First-principles data

- CdZnGe2O6 (space group C2/c): GGA-PBEsol (remark: without LO-TO splitting) highest-frequency Γ mode without LO–TO splitting 836 cm-1
- Y3PdIn2Al3 (space group P-62m): PET-OMat-S (machine-learned potential) (remark: without LO-TO splitting) highest-frequency Γ mode without LO–TO splitting 292 cm-1
- MgSc2Au4In intermetallic (space group R-3m): PET-OMAD-S (machine-learned potential) (remark: without LO-TO splitting) highest-frequency Γ mode without LO–TO splitting 259 cm-1
- AuAgIn4 intermetallic (space group P4/mmm): PET-MAD-S 1.6 (machine-learned potential) (remark: without LO-TO splitting) highest-frequency Γ mode without LO–TO splitting 137 cm-1
- Ag6TeO6 (space group R-3): MACE-MPA-0 (machine-learned potential) (remark: without LO-TO splitting) highest-frequency Γ mode without LO–TO splitting 542 cm-1
- Mg2Cd2HgTe5 (magnesium cadmium mercury telluride) (space group Imm2): GGA-PBEsol (remark: without LO-TO splitting) highest-frequency Γ mode without LO–TO splitting 250 cm-1
- Ti2HgBr4 (titanium mercury bromide) (space group C2/m): PET-OMat-S (machine-learned potential) (remark: doubtful: it relaxed to a cell whose proportions differ from the given one's by over 8%; without LO-TO splitting) highest-frequency Γ mode without LO–TO splitting 313 cm-1
- CaAuAgIn intermetallic (space group F-43m): SG4 (remark: without LO-TO splitting) highest-frequency Γ mode without LO–TO splitting 209 cm-1
- MgY3Pd2CuAl2 (space group Amm2): PET-MAD-S 1.6 (machine-learned potential) (remark: without LO-TO splitting) highest-frequency Γ mode without LO–TO splitting 265 cm-1
- Ge5Si (space group C2/m): PET-OMAD-S (machine-learned potential) (remark: without LO-TO splitting) highest-frequency Γ mode without LO–TO splitting 380 cm-1
- Y2SbTe (space group P4/mmm): PET-OMAD-S (machine-learned potential) (remark: without LO-TO splitting) highest-frequency Γ mode without LO–TO splitting 181 cm-1
- Sc5NiAg4 (space group P4/mmm): GGA-PBEsol (remark: without LO-TO splitting) highest-frequency Γ mode without LO–TO splitting 251 cm-1
- YSc2Te4 (space group C2/m): SevenNet-l3i5 (machine-learned potential) (remark: without LO-TO splitting) highest-frequency Γ mode without LO–TO splitting 230 cm-1
- Mg2Sc2Zr (space group I4/mmm): PET-OMAD-S (machine-learned potential) (remark: without LO-TO splitting) highest-frequency Γ mode without LO–TO splitting 227 cm-1
- Mg2NiCu intermetallic (space group Fm-3m): EAM (force field) (remark: without LO-TO splitting) highest-frequency Γ mode without LO–TO splitting 286 cm-1
- Al2PAs (space group P-6m2): PET-OMAD-S (machine-learned potential) (remark: without LO-TO splitting) highest-frequency Γ mode without LO–TO splitting 382 cm-1
- LaPbSbO6 (space group P312): GGA-PBEsol (remark: without LO-TO splitting) highest-frequency Γ mode without LO–TO splitting 635 cm-1
- Co2Pd3Ni4 intermetallic (space group C2/m): PET-OMat-S (machine-learned potential) (remark: without LO-TO splitting) highest-frequency Γ mode without LO–TO splitting 248 cm-1
- Y3Rh2Sn intermetallic (space group P4/mmm): GGA-PBEsol (remark: without LO-TO splitting) highest-frequency Γ mode without LO–TO splitting 195 cm-1
- AuGaSe2 (space group Pna21): SevenNet-0+D3(BJ) (machine-learned potential) (remark: without LO-TO splitting) highest-frequency Γ mode without LO–TO splitting 245 cm-1
- Mg2In7 intermetallic (space group P-31m): PET-OMat-S (machine-learned potential) (remark: without LO-TO splitting) highest-frequency Γ mode without LO–TO splitting 189 cm-1
- Ni2AgCuAl6 intermetallic (space group P3m1): MACE-MPA-0 (machine-learned potential) (remark: without LO-TO splitting) highest-frequency Γ mode without LO–TO splitting 346 cm-1
- Ba2SrCa (space group F-43m): PET-MAD-S 1.6 (machine-learned potential) (remark: without LO-TO splitting) highest-frequency Γ mode without LO–TO splitting 111 cm-1
- HfTi3P2 (space group I4mm): SevenNet-0 (machine-learned potential) (remark: without LO-TO splitting) highest-frequency Γ mode without LO–TO splitting 367 cm-1
- WPtCu intermetallic (space group P4/nmm): GGA-PBEsol (remark: without LO-TO splitting) highest-frequency Γ mode without LO–TO splitting 236 cm-1
- Mg2Ir3Zn3 intermetallic (space group Amm2): MACE-MPA-0 (machine-learned potential) (remark: without LO-TO splitting) highest-frequency Γ mode without LO–TO splitting 320 cm-1
- Fe2Co5Ge (iron cobalt germanide) (space group Pbam): GGA-PBEsol (remark: without LO-TO splitting) highest-frequency Γ mode without LO–TO splitting 309 cm-1
- V2MoAu (space group P4/mmm): PET-OMat-S (machine-learned potential) (remark: without LO-TO splitting) highest-frequency Γ mode without LO–TO splitting 282 cm-1
- AgCuTeO (space group P4/nmm): MACE-MPA-0 (machine-learned potential) (remark: without LO-TO splitting) highest-frequency Γ mode without LO–TO splitting 544 cm-1
- LaAg2Zn intermetallic (space group R-3m): PET-OMAD-S (machine-learned potential) (remark: without LO-TO splitting) highest-frequency Γ mode without LO–TO splitting 154 cm-1
- Sc3RuCo2Sn3 intermetallic (space group P-62m): PET-OMat-S (machine-learned potential) (remark: without LO-TO splitting) highest-frequency Γ mode without LO–TO splitting 253 cm-1
- Mg4LaIr2 intermetallic (space group P4_2/mnm): PET-OMat-S (machine-learned potential) (remark: without LO-TO splitting) highest-frequency Γ mode without LO–TO splitting 334 cm-1